Relaxed structures from a DFT study of these cases:
- S on Si's site with added H near the interface of pseudomorphic Si0.75Ge0.25 on Si(001)
- S on Si's site near the interface of pseudomorphic Si0.75Ge0.25 on Si(001)

They can include metastable forms and reference structures, such as a clean host or a free molecule. Learned potentials proposed many of the starting structures, and made any amorphous part.

A periodic cell (Ge30SSi209, charge +2), relaxed in HSE06:
240
Lattice="12.174 0 0 0 12.174 0 0 0 32.9198" pbc="T T T"
Si 7.913 0.599 0.687
Si 11.562 1.855 0.692
Si 3.037 3.031 0.711
Si 6.678 4.287 0.689
Ge 10.342 5.474 0.716
Si 1.829 6.683 0.71
Si 5.468 7.927 0.706
Ge 9.119 9.135 0.716
Ge 0.629 10.308 0.692
Si 4.268 11.565 0.716
Ge 0.011 0.026 2.088
Si 3.658 1.215 2.08
Ge 7.309 2.444 2.083
Si 10.969 3.632 2.107
Si 2.405 4.849 2.061
Si 6.106 6.11 2.053
Si 9.751 7.309 2.121
Si 1.23 8.477 2.109
Si 4.855 9.738 2.087
Si 8.468 10.98 2.089
Ge 4.248 5.497 3.437
Si 7.91 6.71 3.436
Si 1.864 0.611 3.467
Si 5.468 1.796 3.461
Si 9.164 3.028 3.478
Si 0.602 4.276 3.46
Si 11.581 7.893 3.477
Si 3.039 9.136 3.466
Si 6.667 10.353 3.461
Ge 10.303 11.569 3.498
Si 6.087 0.003 4.839
Si 3.609 7.319 4.84
Si 7.293 8.516 4.788
Si 10.973 9.708 4.828
Si 2.467 10.975 4.823
Si 9.719 1.245 4.897
Ge 1.208 2.435 4.871
Ge 4.868 3.626 4.877
Ge 8.532 4.879 4.854
Si 0.004 6.077 4.857
Si 7.885 0.642 6.223
Si 1.822 6.681 6.224
Ge 5.479 7.882 6.205
Ge 9.134 9.077 6.201
Ge 0.62 10.37 6.222
Si 4.26 11.618 6.199
Si 11.532 1.826 6.274
Si 3.029 3.05 6.286
Si 6.707 4.251 6.264
Si 10.383 5.463 6.252
Si 0 0.029 7.645
Si 3.656 1.226 7.62
Si 7.302 2.439 7.621
Si 10.956 3.65 7.641
Si 2.427 4.878 7.624
Si 6.077 6.049 7.625
Si 9.72 7.245 7.618
Si 1.208 8.498 7.58
Ge 4.883 9.788 7.597
Ge 8.54 10.976 7.611
Si 1.835 0.63 8.99
Si 5.475 1.856 8.98
Si 9.123 3.03 8.997
Si 0.613 4.266 8.999
Si 4.26 5.44 8.99
Si 7.901 6.646 8.972
Ge 11.553 7.915 8.999
Ge 3.006 9.144 8.997
Si 6.712 10.358 9.001
Si 10.376 11.576 9.023
Ge 6.12 0.031 10.378
Si 9.73 1.211 10.366
Si 1.255 2.454 10.357
Si 4.864 3.642 10.385
Si 8.478 4.842 10.353
Si 0.026 6.076 10.38
Ge 3.659 7.268 10.405
Ge 7.313 8.502 10.373
Si 10.952 9.762 10.408
Si 2.378 10.986 10.373
Ge 11.591 1.795 11.739
Ge 10.317 5.509 11.726
Si 7.953 0.635 11.791
Si 3.043 3.049 11.761
Si 6.682 4.258 11.756
Si 1.809 6.669 11.788
Si 5.499 7.87 11.794
Si 9.135 9.164 11.773
Si 0.607 10.342 11.764
Ge 4.224 11.577 11.763
Si 7.323 2.462 13.131
Si 2.449 4.863 13.145
Si 9.69 7.338 13.13
Si 1.243 8.524 13.114
Si 8.526 10.971 13.15
Si 3.607 1.234 13.152
Ge 10.953 3.659 13.168
Si 6.088 6.064 13.163
Ge 4.886 9.708 13.187
Si 0.011 12.132 13.158
Si 1.821 0.562 14.523
Ge 5.475 1.83 14.523
Si 9.097 3.084 14.542
Si 0.65 4.246 14.509
Si 4.255 5.477 14.533
Si 7.905 6.704 14.523
Ge 11.552 7.948 14.491
Si 3.017 9.102 14.548
Si 10.349 11.565 14.506
Si 6.739 10.358 14.559
Ge 9.711 1.223 15.905
Ge 1.234 2.414 15.915
Si 4.875 3.682 15.92
Si 8.507 4.904 15.915
Ge 0.021 6.072 15.9
Si 3.655 7.305 15.911
Si 7.313 8.511 15.909
Si 10.941 9.773 15.9
Si 2.434 10.926 15.908
Si 6.079 12.152 15.921
Si 7.871 0.601 17.297
Si 11.554 1.828 17.3
Si 3.082 3.048 17.293
Si 6.7 4.271 17.279
Si 10.358 5.449 17.29
Si 1.85 6.67 17.305
Si 5.481 7.918 17.269
Si 9.139 9.162 17.276
Si 0.572 10.375 17.273
Si 4.246 11.559 17.272
Si 3.663 1.215 18.643
Si 7.292 2.438 18.644
Si 6.104 6.099 18.63
Si 9.689 7.289 18.606
Si 1.271 8.55 18.605
Si 4.847 9.733 18.627
Si 0.001 0.014 18.656
Si 10.943 3.638 18.663
Si 2.474 4.864 18.662
Si 8.481 10.952 18.652
Si 1.827 0.636 20.003
Si 5.478 1.826 20.013
Si 9.122 3.016 20.011
Si 0.615 4.268 19.976
Si 4.292 5.484 20.021
Si 7.914 6.692 20.045
S 11.567 7.913 20.005
Si 3.04 9.144 20.047
Si 6.663 10.34 20.015
Si 10.333 11.556 19.974
Si 6.083 0.001 21.373
Si 9.736 1.195 21.385
Si 1.214 2.454 21.382
Si 4.874 3.65 21.376
Si 8.511 4.841 21.372
Si 0.017 6.043 21.411
Si 3.667 7.305 21.373
Si 7.282 8.524 21.376
Si 10.936 9.784 21.41
Si 2.441 10.992 21.374
Si 7.907 0.6 22.735
Si 11.563 1.826 22.726
Si 3.045 3.051 22.732
Si 6.689 4.255 22.744
Si 10.313 5.491 22.733
Si 1.841 6.732 22.737
Si 9.111 9.096 22.738
Si 0.639 10.337 22.733
Si 4.266 11.574 22.742
Si 5.475 7.913 22.752
Si 12.159 -0.001 24.087
Si 3.649 1.224 24.096
Si 7.304 2.429 24.096
Si 10.966 3.654 24.086
Si 2.418 4.867 24.087
Si 6.083 6.082 24.1
Si 9.736 7.3 24.118
Si 1.216 8.527 24.118
Si 4.869 9.745 24.099
Si 8.534 10.959 24.091
Si 1.824 0.603 25.446
Si 9.129 3.05 25.447
Si 4.249 5.484 25.449
Si 5.476 1.826 25.455
Si 0.604 4.265 25.458
Si 7.902 6.69 25.466
Si 11.562 7.914 25.47
Si 3.051 9.137 25.465
Si 6.702 10.341 25.451
Si 10.348 11.565 25.461
Si 9.742 1.226 26.813
Si 1.212 2.431 26.809
Si 4.86 3.652 26.807
Si 8.517 4.864 26.82
Si 12.17 6.085 26.825
Si 3.648 7.305 26.816
Si 7.305 8.521 26.819
Si 10.956 9.742 26.825
Si 2.433 10.962 26.817
Si 6.09 12.173 26.809
Si 7.91 0.613 28.17
Si 11.565 1.83 28.177
Si 3.041 3.041 28.169
Si 6.684 4.258 28.172
Si 10.341 5.474 28.179
Si 1.826 6.698 28.177
Si 5.477 7.91 28.171
Si 9.128 9.133 28.18
Si 0.612 10.35 28.177
Si 4.263 11.566 28.173
Si 0.004 0.003 29.533
Si 3.653 1.22 29.534
Si 7.294 2.432 29.534
Si 10.954 3.652 29.544
Si 2.434 4.869 29.53
Si 6.077 6.083 29.532
Si 9.732 7.301 29.533
Si 1.22 8.524 29.536
Si 4.871 9.735 29.526
Si 8.52 10.964 29.535
Si 1.829 0.609 30.895
Si 5.472 1.827 30.904
Si 9.12 3.039 30.893
Si 0.615 4.264 30.895
Si 4.253 5.478 30.9
Si 7.9 6.696 30.887
Si 11.562 7.908 30.882
Si 3.053 9.125 30.892
Si 6.69 10.351 30.889
Si 10.35 11.575 30.889
Si 8.493 4.866 32.239
Si 0.018 6.097 32.248
Si 7.273 8.516 32.242
Si 10.951 9.736 32.222
Si 2.473 10.96 32.242
Si 9.74 1.219 32.261
Si 1.22 2.437 32.256
Si 4.855 3.653 32.265
Si 3.648 7.303 32.268
Si 6.084 12.171 32.26

A periodic cell (Ge30SSi209, charge +1, net moment 1 μB), relaxed in HSE06:
240
Lattice="12.174 0 0 0 12.174 0 0 0 32.9198" pbc="T T T"
Si 7.908 0.598 0.686
Si 11.557 1.854 0.692
Si 3.032 3.029 0.711
Si 6.674 4.286 0.689
Ge 10.338 5.473 0.715
Si 1.824 6.682 0.709
Si 5.462 7.924 0.706
Ge 9.114 9.134 0.714
Ge 0.624 10.306 0.692
Si 4.264 11.563 0.716
Ge 0.01 0.026 2.088
Si 3.658 1.214 2.08
Ge 7.308 2.444 2.083
Si 10.968 3.632 2.106
Si 2.404 4.849 2.061
Si 6.104 6.109 2.053
Si 9.75 7.309 2.12
Si 1.229 8.477 2.109
Si 4.854 9.737 2.087
Si 8.467 10.98 2.087
Ge 4.248 5.497 3.438
Si 7.91 6.711 3.435
Si 1.865 0.611 3.467
Si 5.468 1.796 3.461
Si 9.164 3.029 3.477
Si 0.602 4.275 3.46
Si 11.581 7.893 3.477
Si 3.039 9.136 3.466
Si 6.667 10.354 3.46
Ge 10.304 11.569 3.498
Si 6.09 0.004 4.839
Si 3.613 7.321 4.841
Si 7.298 8.518 4.787
Si 10.977 9.709 4.828
Si 2.47 10.976 4.824
Si 9.723 1.246 4.896
Ge 1.213 2.436 4.87
Ge 4.872 3.627 4.878
Ge 8.536 4.88 4.853
Si 0.008 6.078 4.857
Si 7.89 0.644 6.222
Si 1.826 6.683 6.225
Ge 5.484 7.887 6.204
Ge 9.139 9.08 6.201
Ge 0.624 10.37 6.223
Si 4.265 11.62 6.2
Si 11.539 1.826 6.272
Si 3.034 3.051 6.287
Si 6.712 4.254 6.263
Si 10.388 5.465 6.251
Si 0.008 0.031 7.646
Si 3.664 1.228 7.622
Si 7.311 2.442 7.62
Si 10.966 3.652 7.638
Si 2.436 4.881 7.625
Si 6.088 6.056 7.623
Si 9.729 7.248 7.617
Si 1.216 8.5 7.582
Ge 4.89 9.792 7.6
Ge 8.549 10.979 7.611
Si 1.844 0.632 8.992
Si 5.485 1.86 8.98
Si 9.136 3.03 8.993
Si 0.621 4.268 9
Si 4.272 5.449 8.985
Si 7.913 6.649 8.971
Ge 11.562 7.918 9.002
Ge 3.014 9.147 9.001
Si 6.722 10.362 9.002
Si 10.384 11.578 9.025
Si 8.5 4.844 10.347
Ge 6.133 0.036 10.38
Si 9.741 1.216 10.368
Si 1.265 2.457 10.358
Si 4.881 3.654 10.377
Si 0.039 6.079 10.383
Ge 3.672 7.271 10.409
Ge 7.328 8.506 10.373
Si 10.964 9.766 10.412
Si 2.39 10.99 10.377
Ge 11.601 1.799 11.744
Si 3.059 3.066 11.749
Si 6.707 4.258 11.745
Ge 10.331 5.513 11.731
Si 7.966 0.638 11.797
Si 1.821 6.674 11.792
Si 5.516 7.874 11.794
Si 9.148 9.166 11.778
Si 0.618 10.346 11.768
Ge 4.239 11.581 11.765
Si 3.63 1.257 13.133
Si 7.341 2.469 13.136
Si 2.463 4.869 13.148
Si 6.123 6.061 13.147
Si 9.71 7.343 13.138
Si 1.258 8.529 13.119
Ge 10.969 3.666 13.175
Ge 4.904 9.712 13.189
Si 8.542 10.975 13.156
Si 0.024 12.137 13.162
Si 1.85 0.591 14.496
Ge 5.49 1.836 14.524
Si 0.661 4.26 14.521
Si 4.295 5.473 14.505
Si 7.924 6.707 14.529
Ge 11.569 7.953 14.502
Si 3.036 9.109 14.547
Si 10.365 11.561 14.517
Si 9.112 3.093 14.552
Si 6.758 10.356 14.568
Ge 9.726 1.226 15.909
Ge 1.243 2.419 15.915
Si 4.884 3.687 15.919
Si 8.526 4.914 15.931
Ge 0.038 6.084 15.924
Si 3.697 7.29 15.876
Si 7.342 8.512 15.925
Si 10.966 9.775 15.92
Si 2.459 10.964 15.872
Si 6.094 12.155 15.922
Si 0.633 10.4 17.234
Si 7.886 0.601 17.3
Si 11.566 1.826 17.309
Si 3.085 3.059 17.299
Si 6.705 4.276 17.283
Si 10.364 5.474 17.32
Si 1.91 6.689 17.267
Si 5.494 7.921 17.267
Si 9.168 9.145 17.304
Si 4.26 11.562 17.268
Si 1.464 8.617 18.459
Si 0.018 -0.001 18.65
Si 3.667 1.218 18.639
Si 7.294 2.438 18.645
Si 6.077 6.093 18.637
Si 4.894 9.749 18.631
Si 10.94 3.638 18.664
Si 2.451 4.879 18.656
Si 9.671 7.282 18.682
Si 8.516 10.957 18.653
Si 1.83 0.638 20.002
Si 5.477 1.826 20.013
Si 9.12 3.01 20.017
Si 0.592 4.295 19.987
Si 4.264 5.484 20.02
Si 3.088 9.164 20.01
Si 6.702 10.348 20.012
Si 10.36 11.529 19.985
Si 7.87 6.676 20.051
S 11.4 7.856 20.133
Si 9.736 1.177 21.378
Si 1.2 2.463 21.372
Si 4.857 3.65 21.373
Si 8.492 4.832 21.381
Si 12.108 6.056 21.426
Si 3.638 7.316 21.361
Si 7.265 8.519 21.383
Si 10.885 9.724 21.426
Si 2.431 10.976 21.36
Si 6.08 12.17 21.37
Si 7.9 0.595 22.736
Si 11.554 1.821 22.724
Si 3.028 3.049 22.729
Si 6.67 4.247 22.747
Si 1.8 6.731 22.715
Si 5.447 7.91 22.747
Si 0.611 10.316 22.71
Si 4.25 11.569 22.733
Si 10.284 5.459 22.765
Si 9.071 9.101 22.769
Si 3.635 1.219 24.089
Si 7.29 2.421 24.098
Si 10.94 3.632 24.103
Si 2.398 4.875 24.072
Si 6.066 6.082 24.097
Si 9.711 7.291 24.125
Si 1.2 8.522 24.11
Si 4.85 9.743 24.097
Si 8.501 10.956 24.11
Si 12.148 12.156 24.071
Si 1.807 0.595 25.437
Si 4.229 5.481 25.441
Si 5.459 1.819 25.453
Si 9.109 3.033 25.461
Si 0.59 4.259 25.452
Si 7.883 6.684 25.472
Si 11.546 7.908 25.465
Si 3.032 9.133 25.46
Si 6.673 10.342 25.463
Si 10.335 11.559 25.456
Si 9.727 1.211 26.82
Si 1.2 2.425 26.802
Si 4.846 3.65 26.801
Si 8.502 4.857 26.822
Si 12.158 6.08 26.82
Si 3.635 7.302 26.811
Si 7.287 8.518 26.822
Si 10.942 9.737 26.82
Si 2.419 10.958 26.814
Si 6.067 12.171 26.817
Si 7.895 0.603 28.174
Si 11.555 1.826 28.174
Si 3.028 3.036 28.165
Si 6.669 4.253 28.172
Si 10.329 5.47 28.176
Si 1.813 6.694 28.173
Si 5.461 7.905 28.172
Si 9.115 9.129 28.178
Si 0.598 10.346 28.175
Si 4.243 11.563 28.177
Si 12.168 0 29.532
Si 3.64 1.219 29.536
Si 7.284 2.428 29.534
Si 10.946 3.649 29.541
Si 2.425 4.866 29.527
Si 6.066 6.079 29.532
Si 9.722 7.298 29.53
Si 1.21 8.521 29.533
Si 4.858 9.732 29.527
Si 8.509 10.957 29.538
Si 1.818 0.607 30.896
Si 5.463 1.823 30.904
Si 9.112 3.037 30.891
Si 0.607 4.261 30.893
Si 4.244 5.474 30.899
Si 7.891 6.693 30.885
Si 11.554 7.905 30.88
Si 3.043 9.122 30.892
Si 6.679 10.346 30.89
Si 10.342 11.572 30.887
Si 8.487 4.864 32.238
Si 0.013 6.096 32.246
Si 7.266 8.513 32.242
Si 10.946 9.734 32.221
Si 2.467 10.959 32.241
Si 9.735 1.218 32.259
Si 1.213 2.436 32.256
Si 4.849 3.651 32.265
Si 3.642 7.3 32.267
Si 6.078 12.168 32.26

A periodic cell (Ge30SSi209), relaxed in HSE06:
240
Lattice="12.174 0 0 0 12.174 0 0 0 32.9198" pbc="T T T"
Si 7.913 0.599 0.685
Si 11.562 1.855 0.692
Si 3.036 3.031 0.709
Si 6.678 4.288 0.687
Ge 10.342 5.475 0.713
Si 1.828 6.684 0.707
Si 5.467 7.927 0.705
Ge 9.118 9.135 0.713
Ge 0.628 10.307 0.689
Si 4.268 11.565 0.714
Ge 0.012 0.026 2.087
Si 3.658 1.215 2.079
Ge 7.309 2.444 2.082
Si 10.968 3.632 2.106
Si 2.404 4.849 2.059
Si 6.105 6.11 2.053
Si 9.751 7.31 2.12
Si 1.23 8.478 2.108
Si 4.855 9.739 2.087
Si 8.468 10.98 2.087
Ge 4.247 5.497 3.437
Si 7.91 6.711 3.436
Si 1.865 0.611 3.467
Si 5.468 1.796 3.461
Si 9.163 3.029 3.478
Si 0.602 4.276 3.46
Si 11.581 7.893 3.477
Si 3.039 9.136 3.466
Si 6.668 10.354 3.461
Ge 10.304 11.569 3.498
Si 6.088 0.003 4.84
Si 3.609 7.319 4.841
Si 7.294 8.516 4.788
Si 10.974 9.708 4.829
Si 2.467 10.975 4.824
Si 9.719 1.245 4.897
Ge 1.209 2.435 4.871
Ge 4.868 3.625 4.878
Ge 8.532 4.879 4.855
Si 0.004 6.077 4.858
Si 7.886 0.642 6.225
Si 1.822 6.682 6.226
Ge 5.479 7.883 6.205
Ge 9.134 9.077 6.203
Ge 0.62 10.369 6.224
Si 4.261 11.617 6.202
Si 11.533 1.825 6.274
Si 3.029 3.049 6.288
Si 6.707 4.252 6.266
Si 10.384 5.463 6.254
Si 0 0.029 7.647
Si 3.657 1.225 7.622
Si 7.304 2.439 7.623
Si 10.959 3.65 7.642
Si 2.429 4.878 7.627
Si 6.079 6.051 7.628
Si 9.722 7.245 7.621
Si 1.208 8.497 7.584
Ge 4.882 9.787 7.601
Ge 8.54 10.976 7.615
Si 1.835 0.631 8.992
Si 5.477 1.855 8.982
Si 9.126 3.029 8.999
Si 0.614 4.266 9.004
Si 4.261 5.443 8.992
Si 7.903 6.646 8.977
Ge 11.555 7.915 9.006
Ge 3.006 9.144 9.003
Si 6.712 10.355 9.004
Si 10.377 11.575 9.027
Ge 6.118 0.028 10.38
Si 9.731 1.211 10.37
Si 1.256 2.454 10.361
Si 4.868 3.645 10.384
Si 8.486 4.841 10.355
Si 0.028 6.075 10.388
Ge 3.66 7.267 10.413
Ge 7.315 8.501 10.38
Si 10.953 9.762 10.415
Si 2.376 10.987 10.377
Ge 11.592 1.794 11.746
Ge 10.319 5.509 11.737
Si 7.952 0.629 11.792
Si 3.048 3.055 11.761
Si 6.689 4.255 11.755
Si 1.809 6.67 11.798
Si 5.5 7.87 11.802
Si 9.137 9.161 11.783
Si 0.607 10.341 11.772
Ge 4.221 11.577 11.767
Si 7.324 2.455 13.13
Si 9.696 7.338 13.144
Si 1.241 8.524 13.127
Si 3.609 1.241 13.151
Ge 10.956 3.657 13.176
Si 2.454 4.863 13.151
Si 6.1 6.059 13.163
Ge 4.88 9.71 13.191
Si 8.527 10.971 13.156
Si 0.011 12.132 13.164
Si 1.827 0.569 14.519
Ge 5.477 1.83 14.529
Si 9.093 3.076 14.541
Si 0.653 4.25 14.518
Si 4.268 5.476 14.529
Si 7.908 6.703 14.535
Ge 11.554 7.946 14.514
Si 10.351 11.559 14.515
Si 3.017 9.102 14.56
Si 6.734 10.357 14.559
Ge 9.714 1.22 15.912
Ge 1.233 2.414 15.921
Si 4.878 3.683 15.925
Si 8.516 4.895 15.917
Ge 0.025 6.065 15.924
Si 3.662 7.293 15.912
Si 7.315 8.518 15.916
Si 10.941 9.777 15.922
Si 2.428 10.936 15.909
Si 6.079 12.15 15.928
Si 7.874 0.597 17.306
Si 11.556 1.825 17.313
Si 3.082 3.05 17.301
Si 6.704 4.276 17.285
Si 10.342 5.457 17.297
Si 1.866 6.683 17.303
Si 5.483 7.918 17.274
Si 9.134 9.144 17.283
Si 0.593 10.364 17.277
Si 4.245 11.553 17.277
Si 3.662 1.21 18.646
Si 7.295 2.442 18.647
Si 6.101 6.1 18.645
Si 9.676 7.283 18.595
Si 1.301 8.55 18.575
Si 4.852 9.733 18.641
Si -0.001 0 18.653
Si 10.945 3.646 18.66
Si 2.454 4.863 18.661
Si 8.505 10.951 18.653
Si 1.83 0.61 20.005
Si 5.478 1.826 20.015
Si 9.118 3.041 20.014
Si 0.61 4.26 19.993
Si 4.274 5.484 20.017
Si 7.919 6.703 20.027
S 11.564 7.909 19.996
Si 3.036 9.134 20.024
Si 6.682 10.341 20.012
Si 10.338 11.566 19.995
Si 9.735 1.21 21.369
Si 1.213 2.441 21.365
Si 4.868 3.653 21.373
Si 8.51 4.869 21.374
Si 0.024 6.009 21.424
Si 3.654 7.309 21.373
Si 7.293 8.522 21.378
Si 10.914 9.824 21.437
Si 2.438 10.962 21.374
Si 6.087 12.173 21.371
Si 7.913 0.6 22.73
Si 11.562 1.827 22.721
Si 3.036 3.051 22.726
Si 6.69 4.258 22.736
Si 10.33 5.482 22.729
Si 1.83 6.712 22.731
Si 5.473 7.914 22.74
Si 9.112 9.12 22.741
Si 0.616 10.348 22.729
Si 4.261 11.571 22.733
Si 12.168 0.002 24.084
Si 3.646 1.224 24.088
Si 7.304 2.429 24.09
Si 10.954 3.654 24.083
Si 2.425 4.875 24.085
Si 6.082 6.085 24.095
Si 9.73 7.301 24.096
Si 1.216 8.528 24.094
Si 4.866 9.744 24.094
Si 8.519 10.954 24.096
Si 1.822 0.614 25.45
Si 5.474 1.826 25.448
Si 0.602 4.267 25.446
Si 10.347 11.564 25.45
Si 9.127 3.042 25.451
Si 4.253 5.479 25.451
Si 7.907 6.692 25.456
Si 11.56 7.914 25.45
Si 3.041 9.136 25.453
Si 6.69 10.349 25.457
Si 6.077 0.002 26.812
Si 9.736 1.216 26.812
Si 1.214 2.442 26.808
Si 4.867 3.651 26.807
Si 8.516 4.864 26.813
Si 12.168 6.089 26.812
Si 3.648 7.306 26.807
Si 7.302 8.521 26.812
Si 10.954 9.74 26.812
Si 2.431 10.963 26.81
Si 7.906 0.608 28.168
Si 11.564 1.831 28.17
Si 3.042 3.048 28.168
Si 6.689 4.256 28.171
Si 10.341 5.475 28.17
Si 1.823 6.7 28.168
Si 5.475 7.91 28.164
Si 9.127 9.132 28.171
Si 0.608 10.35 28.168
Si 4.253 11.569 28.174
Si 0.002 0.003 29.527
Si 3.647 1.224 29.534
Si 7.296 2.43 29.533
Si 10.954 3.654 29.537
Si 2.435 4.875 29.528
Si 6.075 6.084 29.528
Si 9.73 7.301 29.526
Si 1.219 8.526 29.529
Si 4.869 9.736 29.522
Si 8.517 10.96 29.532
Si 1.824 0.611 30.894
Si 5.471 1.827 30.901
Si 9.122 3.039 30.892
Si 0.614 4.265 30.89
Si 4.253 5.481 30.899
Si 7.899 6.696 30.883
Si 11.561 7.908 30.876
Si 3.052 9.126 30.889
Si 6.687 10.35 30.888
Si 10.349 11.575 30.884
Si 8.492 4.866 32.236
Si 0.018 6.098 32.244
Si 7.271 8.515 32.24
Si 10.951 9.736 32.218
Si 2.473 10.961 32.238
Si 9.741 1.219 32.258
Si 1.217 2.438 32.254
Si 4.854 3.654 32.263
Si 3.648 7.305 32.266
Si 6.083 12.171 32.257
